| Crystal | Space group | Case | Method | Remark | Surface energy γ [J/m²] |
|---|---|---|---|---|---|
| MgCrF6 | P312 | (11-20)-oriented surface, 9.6 Å film | GGA-PBEsol | - | 0.86 |
| Pd4Au2Cu5 | C2/m | (100)-oriented surface, 12.8 Å film | OFR2 | doubtful: it includes the strain energy of another functional's geometry | 1.73 |
| MnP-type IrSi | Pnma | (110) surface, 5.6 Å film | SOGGA | doubtful: it includes the strain energy of another functional's geometry | 2.56 |
| rock salt SnSe | - | (110)-oriented surface, 14.7 Å film | GGA-PBEsol | - | 0.44 |